{"formula": "diamond cubic silicon", "case": "P_Si–v_Si pair", "xc": "HSE06 hybrid DFT", "magnetic moment (q = +1) [μ_B]": 0, "magnetic moment (q = 0) [μ_B]": 1}
{"formula": "3C-silicon carbide", "case": "B_Si–P_Si pair", "xc": "HSE06 hybrid DFT", "magnetic moment (q = 0) [μ_B]": 0}